YAg3 in Pm-3n; r²SCAN; EFG Vzz (Y) 0.00 ×10²¹ V/m²; EFG Vzz (Ag) -6.65 ×10²¹ V/m²; EFG asymmetry parameter η at the Ag site 0.00
YMg3Pd2 in P6/mmm; r²SCAN; EFG Vzz (Y) 5.97 ×10²¹ V/m²; EFG asymmetry parameter η at the Y site 0.00; EFG Vzz (Mg) 1.81 ×10²¹ V/m²; EFG asymmetry parameter η at the Mg site 0.25; Mg NQCC (absolute value) 8.69 MHz; highest-frequency Mg NQR line 2.57 MHz